SevenNet-l3i5 (machine-learned potential) run on HfZr3O (hafnium zirconium oxide) (R-3m, no. 166), S_O, 1 in 7 finished: substitutional energy = 3.28 eV
PBEsol run on spinel GeCu2O4, P_O, 1 in 16 (remark: doubtful: it relaxed to a cell whose proportions differ from the given one's by over 8%) finished: substitutional energy = 3.06 eV
r²SCAN run on KTcCl3 (potassium technetium chloride) (Cc, no. 9), S_Cl (site 1 of 6), 1 in 24 finished: substitutional energy = 0.93 eV
r²SCAN+SOC run on intermetallic Nb4Al3 (Cmmm, no. 65), Sn_Al, 1 in 12 finished: substitutional energy = 1.12 eV
r²SCAN run on SrGaSi (strontium gallium silicide) (I41md, no. 109), Y_Sr, 1 in 10 finished: substitutional energy = -0.63 eV
PET-OMAD-S (machine-learned potential) run on intermetallic Rh7Ga (Fm-3m, no. 225), Zn_Ga, 1 in 4 finished: substitutional energy = 0.72 eV
HSE06 run on β-NaFeO2-type MgSnN2, vanadium on the tin site, 1 in 8 (remark: doubtful: it includes the strain energy of another functional's geometry) finished: substitutional energy = -2.38 eV
r²SCAN run on LaScTl2Se4 (P2/m), Hf substituting for Sc, 1 in 4 finished: substitutional energy = 1.74 eV